Calculated properties

Crystal	Case	Functional	Remark	Surface preparation energy (distortion to the adsorption geometry) [eV]	Adsorbate deformation energy [eV]	Adsorbate-slab interaction energy, excluding deformation energies [eV]	Nonlocal vdW term of the adsorption energy [eV]
WF6 adsorbed on hydroxylated monoclinic HfO2(001), with 7.6 bridging OH per nm²	coverage 0.95 per nm², intact	r2SCAN+rVV10	-	1.17	2.77	-5.57	-0.47
(allyl)(cyclopentadienyl)palladium adsorbed on bare Cu(111)	coverage 1.14 per nm², intact	r2SCAN+rVV10	partly dissociated, with a bond stretched by over 18%	0.26	3.46	-5.21	-0.81